Calculated properties

At the rev-vdW-DF2 level, the reaction ZrHCp2Cl* + H* → ZrCp2Cl* + H2* on Al-terminated D023-ZrAl3(110) shows a stretched Zr-H bond length in the TS geometry (bond breaking) of 2.31 Å, a H–H distance of the newly forming bond in the transition structure of 0.94 Å, a ν$_{imag}$ of the transition state (magnitude, slab frozen) of 526 cm^-1, a Q$_{ads}$^TS (Bader, net) of -0.59 e and a ZPE correction to the forward barrier of -0.08 eV.